Calculated properties

| formula | space group | system | functional | remark | result |
|---|---|---|---|---|---|
| Rh4MnHf5 | P4/mmm | (110) slab, 9.0 Å slab | HSEsol | doubtful | density of states within about 0.2 eV of the Fermi energy 0.382 states/eV per atom |
| delta-Al3Ni2 | P-3m1 | Zr substituting for Al (6-fold site), 1 in 18 | DFT-HSE06 | - | substitution energy 1.46 eV |
| VZrHfN3 | Imm2 | (010) slab, 8.9 Å slab | mBEEF | doubtful | spin polarization near E_F -8.74 % |
| Al2Ga3ScP6 | C222 | - | DFT-HSE06 | - | volume 21.4 Å3/atom |